Computed values

| crystal | symmetry | theory | result |
|---|---|---|---|
| Ge2RhY2 | P4/mbm, no. 127 | r2SCAN | plasma energy 3.11 eV; root-mean-square Fermi velocity 4.09 ×10⁵ m/s; figure of merit ρ_0λ 21.2 ×10⁻¹⁶ Ω m²; minimum plasma frequency 3.07 eV; maximum Drude plasma frequency 3.19 eV; ρ_0λ along the best axis 19.4 ×10⁻¹⁶ Ω m² |
| AgMnSe2 | P-3m1, no. 164 | r2SCAN | magnetisation μ_0M 0.57 T; spin polarisation at the Fermi level 100 % |
| B5Ba3O14PZn | Pmn2_1, no. 31 | r2SCAN | number of electrons in occupied 3p states per P atom 1.1; DOS-weighted average of E − E_VBM over occupied P 3p states -4.57 eV; number of electrons in occupied 2p states per O atom 5.1; DOS-weighted average of E − E_VBM over occupied O 2p states -2.74 eV |
| Fe2LuSi2 | I4/mmm, no. 139 | r2SCAN | ⟨μ_spin(Fe)⟩ including induced moments 2.47 μ_B |